Computed values

When Zn incorporated on the Ga sublattice (Zn_Ga) (next to 4 As) in GaAlAsSb (R3m, no. 160) (substituted fraction x = 1/8) is calculated with r2SCAN-L (remark: doubtful: it includes the strain energy of another functional's geometry), the ΔE_sub is 0.41 eV.
When Zn substituting for Fe in Co2FeAl (Fm-3m) (1 in 8) is calculated with r²SCAN, the ΔE_sub is 1.30 eV.
We ran r²SCAN on Cd substituting for Al in CoPt2Al (P4/mmm) (1 in 8) (remark: doubtful: the cells may be in different spin or electronic states, so their differences needn't come from the stated change) and found that its ΔE_sub is 1.54 eV.
We ran PBEsol on Sn incorporated on the In sublattice (Sn_In) (site 1 of 3) in Y2PdIn8 (P4/mmm, no. 123) (substituted fraction x = 1/24) and found that its ΔE_sub is -0.11 eV.
When In incorporated on the Ga sublattice (In_Ga) (9-fold site) in MnGa5 (I4/mcm, no. 140) (substituted fraction x = 1/20) is calculated with HSE06 (remark: doubtful: it includes the strain energy of another functional's geometry), the ΔE_sub is 0.09 eV.
When Sn incorporated on the In sublattice (Sn_In) (site 2 of 2) in CdIn2Se4 (Fmm2, no. 42) (substituted fraction x = 1/8) is calculated with vdW-DF3-opt1 (remark: doubtful: it includes the strain energy of another functional's geometry), the ΔE_sub is 0.97 eV.
When Mn incorporated on the Ta sublattice (Mn_Ta) in TaP (I41md, no. 109) (substituted fraction x = 1/18) is calculated with r²SCAN, the ΔE_sub is 2.03 eV.
We ran r²SCAN on Si incorporated on the Mo sublattice (Si_Mo) in Mo2Ga2C (P63/mmc, no. 194) (substituted fraction x = 1/16) (remark: doubtful) and found that its ΔE_sub is 2.84 eV.
We ran HSE06 on W incorporated on the Ge sublattice (W_Ge) in scheelite HfGeO4 (substituted fraction x = 1/4) and found that its ΔE_sub is 1.06 eV.
When As substituting for Te (site 1 of 2) in Hf5S2Se6Te2 (P3m1) (1 in 6) is calculated with r²SCAN (remark: doubtful: it includes the strain energy of another functional's geometry), the ΔE_sub is 1.06 eV.
We ran HSE06 on Ga substituting for Cd (site 4 of 4) in CdZnO2 (Cm) (1 in 8) and found that its ΔE_sub is -1.66 eV.
We ran r²SCAN on Sb substituting for Si in SrNiSi2 (R-3m) (1 in 16) and found that its ΔE_sub is 0.47 eV.
We ran PET-OMAD-S (machine-learned potential) on B substituting for Si (next to 2 Ge and 2 Si) in SnGe3Si6 (I-4m2) (1 in 30) and found that its ΔE_sub is 0.43 eV.
We ran PBEsol on Ti incorporated on the vanadium sublattice (Ti_V) (site 1 of 2) in Ta3NbV2C6 (P4mm, no. 99) (substituted fraction x = 1/8) and found that its ΔE_sub is -1.25 eV.
We ran HSE06 on Ge substituting for Si in CaLaGaSi (Amm2) (1 in 7) and found that its ΔE_sub is -0.31 eV.
We ran PET-OMAD-S (machine-learned potential) on Zn incorporated on the Cu sublattice (Zn_Cu) in MgCu2SnSe4 (Pmn21, no. 31) (substituted fraction x = 1/8) and found that its ΔE_sub is -0.51 eV.
When Li incorporated on the Cd sublattice (Li_Cd) in CdSnAsSb (R3m, no. 160) (substituted fraction x = 1/7) is calculated with SevenNet-l3i5 (machine-learned potential), the ΔE_sub is -0.44 eV.
We ran SevenNet-0 (machine-learned potential) on Ag incorporated on the Al sublattice (Ag_Al) in TiSi2-type RuAl2 (substituted fraction x = 1/16) and found that its ΔE_sub is 1.40 eV.
We ran PBEsol on Mo incorporated on the Ti sublattice (Mo_Ti) (site 1 of 7) in Ti13Nb3 (Amm2, no. 38) (substituted fraction x = 1/26) and found that its ΔE_sub is -0.28 eV.
When Cu incorporated on the Cd sublattice (Cu_Cd) (site 1 of 6) in Cd2SSe (Pm, no. 6) (substituted fraction x = 1/12) is calculated with r²SCAN, the ΔE_sub is 1.63 eV.
We ran r²SCAN on In substituting for Sn in Cu2Sn (P4/nmm) (1 in 8) and found that its ΔE_sub is 0.01 eV.
When Br substituting for Te in Pd2Te3 (R-3c) (1 in 18) is calculated with PBEsol, the ΔE_sub is 0.02 eV.
When Mn incorporated on the Ru sublattice (Mn_Ru) (site 1 of 2) in TiTaRu2 (Cmmm, no. 65) (substituted fraction x = 1/12) is calculated with HSE06 (remark: doubtful: it includes the strain energy of another functional's geometry), the ΔE_sub is 1.61 eV.
We ran LDA on Br substituting for Se (site 1 of 2) in Pb7S2Se3Te2 (P-1) (1 in 6) and found that its ΔE_sub is -0.36 eV.
We ran LDA on Cr incorporated on the vanadium sublattice (Cr_V) in A15 V3Au (Pm-3n, no. 223) (substituted fraction x = 1/24) (remark: doubtful: it includes the strain energy of another functional's geometry) and found that its ΔE_sub is 0.53 eV.
When Ge incorporated on the Si sublattice (Ge_Si) (site 2 of 2) in ZrTiPt2Si2 (P-4m2, no. 115) (substituted fraction x = 1/8) is calculated with r2SCAN+rVV10, the ΔE_sub is 0.04 eV.
When Al incorporated on the Ga sublattice (Al_Ga) (next to 6 Cr, 4 Ga and 4 Mn) in Cr3MnGa2 (P4mm, no. 99) (substituted fraction x = 1/8) is calculated with PBEsol, the ΔE_sub is -0.27 eV.
When Ag incorporated on the Mg sublattice (Ag_Mg) (site 2 of 5) in Mg14InSn (P4/mmm, no. 123) (substituted fraction x = 1/28) is calculated with r²SCAN, the ΔE_sub is -0.30 eV.
When Mo incorporated on the Zn sublattice (Mo_Zn) in ilmenite ZnSnO3 (substituted fraction x = 1/8) is calculated with PBEsol, the ΔE_sub is 1.55 eV.
We ran LDA on I incorporated on the S sublattice (I_S) (site 2 of 2) in ZrPt2S2Te4 (P3m1, no. 156) (substituted fraction x = 1/8) (remark: doubtful: it includes the strain energy of another functional's geometry) and found that its ΔE_sub is 0.41 eV.
We ran r2SCAN+SOC on La incorporated on the Ca sublattice (La_Ca) in CaPd2Sb (Pnma, no. 62) (substituted fraction x = 1/8) (remark: doubtful: it includes the strain energy of another functional's geometry) and found that its ΔE_sub is -0.60 eV.
We ran PBEsol on Ru incorporated on the Rh sublattice (Ru_Rh) in RhPd2 (I4/mmm, no. 139) (substituted fraction x = 1/9) and found that its ΔE_sub is 0.21 eV.